DFT results

1. Ta₄AuC₂As [P-6m2, No. 187]: r2SCAN-L energy of formation -0.52 eV per atom
2. intermetallic Ti₃Ir [Cmcm, No. 63]: DFT-PBEsol energy of formation -0.57 eV per atom
3. CuGaSe2 [P-4m2]: PET-OMAD-S+D3(BJ) (machine-learned potential) energy of formation -0.38 eV per atom [observed: CuGaSe2 (I-42d): formation enthalpy = -0.8203 eV/atom]
4. Ba₂BiSbO₂Te₃ [Cm, No. 8]: DFT (LDA) (remark: doubtful: it includes the strain energy of another functional's geometry) energy of formation -1.50 eV per atom